| Formula | Space group | Method | Formation energy per atom [eV atom⁻¹] |
|---|---|---|---|
| LaAuO$_3$ | #11 | r²SCAN+rVV10 | -2.10 |